1. glassy InGaZnO4, O atom (bonded to 2 In and 1 Ga; 2.82 Å from the defect) at an O vacancy holding two H (charge +2; as one H on metal and a hydroxyl; the missing O was bonded to 3 In and 1 Zn; nearest metals In at 1.8 Å, Zn at 2.0 Å, In at 2.4 Å, In at 2.6 Å and Ga at 3.5 Å): LAK on r2SCAN geometries (remark: such values missed their lab check; a learned potential made the glass; includes a lasting rearrangement of the glass) quadrupole coupling C_Q of ¹⁷O 3.63 MHz